First-principles data

| compound | space group | case | functional | remark | result | experimental value |
|---|---|---|---|---|---|---|
| ordered GaSe0.5S0.5 | - | nanosheet, +3% in-plane biaxial strain | PBE | doubtful | ionization potential 5.77 eV | - |
| ordered Ta0.5Nb0.5As0.5P0.5 | Imm2 | -3% strain applied along the [100] axis | PBEsol | - | V/N 16.1 Å³/atom | - |
| HfSnO4 | R-3m | at 2.5 GPa | LDA | - | computed minimum direct band gap 2.701 eV | - |
| BaLaBiCl8 | C2 | +2% strain applied along the [010] axis | vdW-DF-C09 | - | hole effective mass (harmonic mean over directions) 1.672 mₑ | - |
| germanium monoselenide | - | nanosheet, +0.5% in-plane biaxial strain | LDA | without LO-TO splitting | maximum zone-center phonon frequency (no LO-TO splitting) 240 cm⁻¹ | - |
| rutile MgF2 | P42/mnm | at 5 GPa | HSE06 | - | computed bandgap 9.83 eV | MgF2 (P42/mnm) at ambient pressure: band gap = 12.0 eV |
| Cs2SnBrClI4 | I4mm | -1.5% biaxial strain parallel to (001) | PET-OMat-S+D3(BJ) (machine-learned potential) | - | strain energy Es 1.064 meV atom⁻¹; average in-plane stress (σxx + σyy)/2 (tensile > 0) -0.291 GPa | - |
| Mg4Zn3O7 | R3m | +1% biaxial strain parallel to (0001) | PBEsol | - | lattice parameter along the a axis 3.030 Å; lattice constant c 50.98 Å; ρ 4.983 g/cm^3; average nearest-neighbor distance 2.122 Å; minimum first-shell distance around O 2.109 Å; longest O bond length in the first coordination shell 2.148 Å | - |
| ordered In0.2Ga0.8N | R3m | - | GFN1-xTB (tight binding) | without LO-TO splitting | maximum zone-center phonon frequency (no LO-TO splitting) 514 cm⁻¹ | - |
| B2SbAs | P-4m2 | - | PBEsol | - | c33 230.6 GPa; c44 119.3 GPa; Hill-averaged Poisson ratio 0.170; calculated Vickers hardness (empirical relation) 15.34 GPa; polycrystalline longitudinal elastic wave velocity vl 6.659 km/s; transverse acoustic velocity vT in polycrystalline form 4.199 km/s | - |
| Ga2AlAs3 | Imm2 | +2% biaxial strain parallel to (001) | PBEsol | - | electron effective mass 0.05 mₑ | - |
| delafossite copper(I) aluminate | R-3m | - | r²SCAN | - | lowest Γ-point phonon frequency excluding acoustic modes (imaginary reported as negative) 160.1 cm⁻¹ | - |
| LiCd5O3F5 | R3m | -1% biaxial strain parallel to (0001) | PBEsol | doubtful | hole effective mass (harmonic mean over directions) 1.743 mₑ | - |
| CdZnO2 | P3m1 | - | PBEsol | - | lattice parameter along the a axis 3.382 Å; lattice constant c 16.89 Å; ρ 6.245 g/cm^3; average nearest-neighbor distance 2.033 Å; minimum first-shell distance around Zn 1.939 Å; longest Zn bond length in the first coordination shell 2.034 Å | - |
| GeAsSe | - | nanosheet, +3% in-plane biaxial strain | HSE06+D3(BJ) | - | computed bandgap 2.50 eV | - |
| Ti4HfCN4 | R3m | - | MACE-MPA-0 (machine-learned potential) | - | formation enthalpy -1.62 eV per atom | - |
| cadmium tin nitride | R3m | - | MACE-MPA-0 (machine-learned potential) | without LO-TO splitting | maximum zone-center phonon frequency (no LO-TO splitting) 600 cm⁻¹ | - |
| SnGe2N4 | Imma | - | PBEsol | without LO-TO splitting | maximum zone-center phonon frequency (no LO-TO splitting) 776 cm⁻¹ | - |
| ordered W0.5Mo0.5SeTe | P-6m2 | - | MACE-MPA-0+D3(BJ) (machine-learned potential) | - | formation enthalpy -0.40 eV per atom | - |
| ScTaBO | P-6m2 | - | MACE-MPA-0 (machine-learned potential) | without LO-TO splitting | maximum zone-center phonon frequency (no LO-TO splitting) 531 cm⁻¹ | - |
| magnesium metagermanate | C2/m | - | PBEsol | - | formation enthalpy -2.25 eV per atom | MgGeO3 (phase not stated): formation enthalpy = -1208.3 kJ/mol (298 K) |
| La2YAl3O9 | Cmmm | +0.8% biaxial strain parallel to (001) | PBEsol | - | longest Al bond length in the first coordination shell 1.902 Å; lattice strain Δd/d0 of the (001) planes -0.545 % | - |
| Ba2CaTa3O9 | P4/mmm | - | MACE-MPA-0 (machine-learned potential) | - | formation enthalpy -2.97 eV per atom | - |
| SnGeSeTe | Pmn21 | +1.5% biaxial strain in the (010) plane | vdW-DF-C09 | - | hole effective mass (harmonic mean over directions) 0.242 mₑ | - |
| Al3P2As | P3m1 | - | PBE | - | V/N 22.0 Å³/atom | - |
| HfSn3S8 | R-3m | - | PBEsol | - | lattice parameter along the a axis 7.321 Å; lattice constant c 17.80 Å; ρ 4.769 g/cm^3; average nearest-neighbor distance 2.559 Å; minimum first-shell distance around Sn 2.563 Å; longest Sn bond length in the first coordination shell 2.576 Å | - |
| ordered Ga3.5Al0.5NAs3 | R3 | - | PBEsol | - | V/N 17.9 Å³/atom | - |
| ordered Zr0.5Ti1.5VN3 | Pmm2 | -0.8% biaxial strain parallel to (001) | PBEsol | - | lattice parameter along the a axis 2.967 Å; b 4.211 Å; lattice constant c 9.021 Å; ρ 6.199 g/cm^3; average nearest-neighbor distance 2.071 Å; minimum first-shell distance around N 2.021 Å | - |
| barium aluminum tantalate | Fm-3m | - | LDA | - | computed minimum direct band gap 3.461 eV | - |
| EuFe6Sn6 | Cmcm | - | PBE+U | - | max. atomic spin moment ms 6.750 Bohr magnetons | - |
| V3S4Se2 | P-3m1 | - | r²SCAN | - | total magnetic moment per atom 0.34 μB per atom | - |
| Heusler LiNi2Sn | - | +2% biaxial strain parallel to (110) | PBE | - | ρ 7.268 g/cm^3; average nearest-neighbor distance 2.583 Å; minimum first-shell distance around Ni 2.575 Å; longest Ni bond length in the first coordination shell 2.671 Å; lattice strain Δd/d0 of the (110) planes -1.631 % | - |